r²SCAN+rVV10 run on Bi3InS6 [P21/m], anion: S finished: hydrolysis reaction energy ΔE for H₂S generation = 0.04 eV per H₂O